Calculated properties

[r2SCAN] MgCdZn4S6 (P3m1) (remark: without LO-TO splitting): highest optical phonon frequency at Γ = 399 cm^-1